Calculated properties

AlGaN (Al content 50%)/AlGaN (Al content 93.75%) heterojunction, (0001) orientation, at the in-plane lattice constant of AlN / HSE06 with spin–orbit coupling / electron barrier from the first layer into the second 0.679 eV / calculated first layer's gap 4.367 eV / calculated second layer's gap 5.474 eV
Fm-3m ZrO2(111) on P63/m LaBr3(10-10) / r²SCAN+rVV10 with HSE06 band edges / valence offset (film less substrate) 0.01 eV / conduction offset (film less substrate) 0.60 eV
Os/ZnO(0001) metal-semiconductor junction / DFT (r2SCAN) / interface energy 3.05 J/m²
film of crystalline Pt3Mo on HfO2, interfacial oxygen 7 nm⁻² / DFT (r2SCAN) (remark: a learned potential made the glass) / work function of the parted electrode 6.186 eV / unrelaxed work of separation 2.782 J/m²
Be2C(111)/RbLaSe2(0001) / r²SCAN+rVV10 / work of separation 0.18 J/m² / shortest distance across 3.31 Å / interface dipole 0.37 eV
WB on Si(111) / r²SCAN with HSE06 band edges (remark: this method failed its lab check) / electron barrier 0.70 eV / hole barrier 0.42 eV
SrF2(111)/Ir(111) / r²SCAN+rVV10 (remark: an idealized interface; this method failed its lab check) / inverse interface capacitance with frozen ions 1.3 m²/F / added equivalent oxide thickness with frozen ions 0.4 Å
Sm0.7B0.3O1.5 on a Si substrate / dielectric-dependent PBE0 (remark: a learned potential made the glass; this method failed its lab check; 4f levels left out) / calculated insulator gap 6.120 eV
TiIr/AlGaN2(000-1) metal-semiconductor junction / DFT (r2SCAN) / interface energy -0.18 J/m²
TiIr3(100)/LiAlGe(100) / r²SCAN+rVV10 / shortest distance across 2.48 Å / interface dipole 1.07 eV
CuGaS2(110)/GeSe(001) heterojunction / r²SCAN+rVV10 with HSE06 band edges / valence offset (film less substrate) -0.37 eV / conduction offset (film less substrate) 0.48 eV
P42/mnm IrO2(110) on P4132 Mo3Al2C(100) / r²SCAN+rVV10 / work of separation 3.78 J/m² / shortest distance across 1.42 Å / contact potential 1.69 eV
LaScO3/BaTiO3 heterojunction, (001) orientation, at the in-plane lattice constant of GdScO3 / a dielectric-dependent hybrid with spin–orbit coupling / hole barrier from the first layer into the second -0.152 eV / calculated first layer's gap 6.209 eV / calculated second layer's gap 3.199 eV
OsP2(010)/Ga4GeO8(20-1) heterojunction / r²SCAN+rVV10 with HSE06 band edges / valence offset (film less substrate) 3.51 eV / conduction offset (film less substrate) 0.64 eV
Pd(100)/ScNiBi(100) / r²SCAN+rVV10 (remark: this method failed a lab check: work of separation) / work of separation 3.33 J/m²
film of CaMo on ZrO2 / DFT (r2SCAN) (remark: a learned potential made the glass; this method failed a lab check: effective work function on HfO₂) / effective work function 3.541 eV
film of Ag(111) on fluorite-type BaF2(111) / r²SCAN+rVV10 / spacing 2.63 Å
LaScO3(100)/WC(10-10) / r²SCAN+rVV10 (remark: an idealized interface; this method failed its lab check) / inverse interface capacitance with frozen ions 0.4 m²/F / added equivalent oxide thickness with frozen ions 0.2 Å
PrH2(111)/YN(100) / r²SCAN+rVV10 (remark: this method failed a lab check: work of separation) / work of separation 1.16 J/m²
MgPSe3(0001)/YOF(0001) heterojunction / r²SCAN+rVV10 with HSE06 band edges / valence offset (film less substrate) 0.53 eV / conduction offset (film less substrate) -3.13 eV
MoP(10-11)/YGa2(10-11) / r²SCAN+rVV10 / work of separation 2.68 J/m² / shortest distance across 2.54 Å / contact potential 0.51 eV
TaSb2(10-1)/Ta3AlC2(0001) / r²SCAN+rVV10 / work of separation 2.68 J/m² / shortest distance across 2.69 Å / contact potential -0.20 eV
Zn2SnO4(101) [spinel (111)]/Ca2Pt3O8(0001) / r²SCAN+rVV10 / work of separation 1.73 J/m² / shortest distance across 1.92 Å / interface dipole -0.36 eV
CoSi(110) contact on Gd2O3(110) / r²SCAN+rVV10 with HSE06 band edges (remark: this method failed a lab check: a barrier's change between two metals on one substrate; 4f levels left out) / electron barrier 1.67 eV / hole barrier 3.73 eV